## PdCoTl2F6 (P4/mmm, No. 123)
r2SCANh results
maximum local magnetic moment: 2.60 μB
saturation magnetization: 0.00 T

## Ca3Ag4Pb2 (P-6m2)
r²SCAN results
elastic shear modulus: 24 GPa
E: 61 GPa

## MoNbB (151) (Cmcm, No. 63)
r²SCAN results
vacuum work function: 3.85 eV

## K2Li3InTe4 (Pmc21)
HSEsol results
enthalpy of formation: -1.04 eV/atom